First-principles data

Task: estimate the DFT-PBE result for 3C-SiC (F-43m).
Answer: calculated minimum direct band gap 4.550 eV
In experiments on it, the smallest direct gap is 6.0 eV (3C, 298 K).

Task: estimate the DFT-PBEsol result for Mg8Pb3Si (Pm-3m).
Answer: transverse wave speed cT in a polycrystalline solid 2.363 km/s and θD^el 267.0 K

Q: What does DFT-r2SCAN give for Ru5Pt (R32)?
A: The bulk resistivity × MFP, c direction is 5.706 10⁻¹⁶ Ω m².

Task: estimate the DFT-PBEsol result for TaNb2N3 (P-62m).
Answer: ΔEf -1.34 eV atom⁻¹

Task: estimate the PET-OMAD-S (machine-learned potential) result for B1 yttrium arsenide.
Answer: polycrystalline P-wave velocity 5.142 km/s, transverse wave speed cT in a polycrystalline solid 2.944 km/s and θD^el 338.8 K

Q: What does DFT-PBEsol give for hexagonal close-packed zinc (+4.5% biaxial strain parallel to (11-20)) (remark: doubtful)?
A: The lattice constant c is 5.117 angstrom, the longest Zn–neighbour distance in the first coordination sphere is 3.038 angstrom and the ε⊥ (normal to the (11-20) plane) is -1.412 %.
Experimentally, unstrained Zn (hcp, P63/mmc) has a = 2.665, c = 4.947 Å (298 K).

Q: What does PET-MAD-S 1.6 (machine-learned potential) give for NaCl-type hafnium carbide (at 8 gigapascals)?
A: The cell volume per atom is 12.1 Å³/atom.

Task: estimate the DFT-PBEsol result for Mg2RhAu (P4/mmm).
Answer: transverse wave speed cT in a polycrystalline solid 2.452 km/s and θD^el 325.5 K